Calculated properties

Ta6FeRu (Amm2), 1 + 1 superlattice by OFR2 (remark: doubtful: it includes the strain energy of another functional's geometry) → ΔHf -0.10 eV per atom
HfTiO (P2/m, no. 10), superlattice, 1/1 stacking by PBEsol → ΔHf -1.84 eV per atom
Zr4Ta2BiSb (P4/mmm), 2 + 2 superlattice by PBEsol → ΔHf -0.28 eV per atom
La2AgAuO4 (P2, no. 3), superlattice, 2/2 stacking by SevenNet-0+D3(BJ) (machine-learned potential) → ΔHf -2.22 eV per atom
RbAlP (C2/m, no. 12) by PBEsol → ΔHf -0.46 eV per atom
ScRuGa (Imma, no. 74) by MS-PBEl (remark: doubtful: it includes the strain energy of another functional's geometry) → ΔHf -0.62 eV per atom
Cu3Ag3In2 (R-3m, no. 166), superlattice, 1/1 stacking by PBEsol → ΔHf 0.04 eV per atom
HfMn2P2 (I4/mmm) by PET-OMat-S (machine-learned potential) → ΔHf -0.82 eV per atom
CdNiSn2N4 (I-4), 1 + 1 superlattice by SevenNet-l3i5 (machine-learned potential) → ΔHf 0.33 eV per atom
InGa3PNAs2 (Pm, no. 6), superlattice, 2/2 stacking by rMS-RPBEl (remark: doubtful: it includes the strain energy of another functional's geometry) → ΔHf -0.10 eV per atom
IrSeF (P3m1, no. 156) by r2SCAN+D3(BJ) → ΔHf -0.86 eV per atom
Fe4CoIr7 (Cmmm, no. 65) by MACE-MPA-0 (machine-learned potential) (remark: not the ground state) → ΔHf -0.01 eV per atom
LaLuV2O8 (I-4m2), 1 + 1 superlattice by LAK (remark: doubtful: it includes the strain energy of another functional's geometry) → ΔHf -3.32 eV per atom
HfFeIr2Co2AlGa (Pm, no. 6), superlattice, 2/2 stacking by r2SCAN → ΔHf -0.61 eV per atom
UCo4Sn (F-43m, no. 216) by PET-OMat-S (machine-learned potential) → ΔHf -0.13 eV per atom
LaAu2Sn2 (P4/nmm, no. 129) by rev-vdW-DF2 (remark: doubtful: it includes the strain energy of another functional's geometry) → ΔHf -0.65 eV per atom